{"compound": "diamond cubic Si", "system": "cobalt on a lattice site, charge -2, spin 3/2, about Td symmetry", "method": "DD-PBE0 on HSE06 geometries", "remark": "sensitive to the k-mesh", "summed spin population Σρ(Co) [electrons]": 1.94, "summed spin population Σρ(Si) [electrons]": 1.06}
{"compound": "monoclinic ZrO2", "space_group": "P21/c, monoclinic", "system": "palladium incorporated on the zirconium sublattice, charge -2, atom: O with 3 Zr at 2.04 to 2.17 Å, 3.1 Å from the defect", "method": "PBEsol ΔSCF on r²SCAN geometries", "remark": "such values missed their lab check", "O 1s BE shift referenced to the same crystallographic site in the pristine host [eV]": -1.04, "O 1s BE shift referenced to the mean over O sites in the pristine host [eV]": -0.82}
{"compound": "alpha-Al2O3", "space_group": "R-3c, rhombohedral", "system": "interstitial rhodium atom, charge -1, atom: O with 4 Al at 1.85 to 2.33 Å, 1 Rh at 2.00 Å and 2 O at 2.17 to 2.34 Å, part of the defect", "method": "HSE06 ΔSCF on r²SCAN geometries", "remark": "such values missed their lab check", "O 1s XPS chemical shift relative to the defect-free host [eV]": -1.58}
{"compound": "dissociation of an isolated PBr3 molecule into PBr2 and Br⁻ upon capture of a free electron", "method": "CCSD(T)//ωB97X-D3(BJ)", "remark": "not checked against measurements", "thermochemical threshold E_th(0 K) [eV]": -0.75}